{"formula": "gas-phase reaction Ru(EtCp)(dmpd) + C6H5OH → Ru(OC6H5)(dmpd) + EtCpH", "case": "second reactant: a molecular model of a phenolic hydroxyl; surface modeled: an oxidised carbon mask, or a resist; EtCpH: 1-ethylcyclopentadiene, dmpd: 2,4-dimethylpentadienyl", "xc": "PBE0-D3(BJ)//ωB97X-D3(BJ)", "remark": "not checked against measurements", "reaction enthalpy at 298 K [kJ/mol]": 196.2}
{"formula": "the gas-phase reaction Te(NEt2)2 → TeH(NEt2) + EtN=CHMe", "xc": "ωB97M(2)//PBE0-D3(BJ)", "remark": "not checked against measurements", "reaction enthalpy at 298 K [kJ/mol]": 51.0}
{"formula": "exchange reaction MoOF4(g) + Si2H6(g) → MoH(O)F3(g) + SiH3SiH2F(g)", "xc": "r2SCAN-D4//ωB97X-D3(BJ)", "remark": "not checked against measurements", "reaction enthalpy at 298 K [kJ/mol]": 13.8}
{"formula": "gas-phase reaction HCHO → HCO + H", "xc": "ωB97M(2)//PBE0-D3(BJ)", "remark": "not checked against measurements", "reaction enthalpy at 298 K [kJ/mol]": 366.3}
{"formula": "the gas-phase reaction Si(NEt2)(OMe)3 → SiH(OMe)3 + EtN=CHMe", "xc": "r2SCAN-D4//PBE0-D3(BJ)", "remark": "not checked against measurements", "reaction enthalpy at 298 K [kJ/mol]": 145.1}
{"formula": "the gas-phase silylation In(CH3)3 + SiH4 → In(SiH3)(CH3)2 + CH4", "xc": "r2SCAN-D4//ωB97X-D3(BJ)", "remark": "not checked against measurements", "reaction enthalpy at 298 K [kJ/mol]": -54.0}
{"formula": "the gas-phase ligand exchange MoHCp(CO)3 + AlH3 → MoH2(CO)3 + AlH2Cp", "xc": "PBE0-D3(BJ)//ωB97X-D3(BJ)", "remark": "not checked against measurements; a species has a lower, rearranged form", "reaction enthalpy at 298 K [kJ/mol]": 233.9}
{"formula": "gas-phase reaction MoH2(EtCp)2 → Mo(EtCp)2 + H2", "xc": "PBE0-D3(BJ)", "remark": "not checked against measurements", "reaction enthalpy at 298 K [kJ/mol]": 110.2, "reaction entropy at 298 K and 1 bar [J/(mol K)]": 139}